DFT results

Crystal; System; Theory; Remark; Result
amorphous indium gallium zinc oxide with an atomic ratio of In:Ga:Zn = 4:1:1; "In atom (bonded to 6 O; 3.68 Å from the defect) at an O vacancy with one H 2.9 Å away (charge -1; as H on metal; the missing O was bonded to 3 In and 1 Zn; the metals nearest to the vacant site are In at 1.9 Å, In at 2.1 Å, Zn at 2.2 Å, In at 2.2 Å and In at 3.6 Å)"; r²SCAN; "such values missed their lab check, which had only other elements; a learned potential made the glass; it may ionize in a larger cell; metals trap two of the electrons, and in HSE06 such forms are almost never as stable as charge +1"; "C_Q (e²qQ/h) of ¹¹⁵In 115 MHz; quadrupolar asymmetry parameter ηQ 0.83"
amorphous ternary oxide containing indium and gallium in a mole ratio of 1 to 1; In atom (bonded to 5 O at 2.11 to 2.18 Å), undefected host, quenched structure no. 5; LAK on r2SCAN geometries; "such values missed their lab check, which had only other elements; a learned potential made the glass"; C_Q (e²qQ/h) of ¹¹⁵In 202 MHz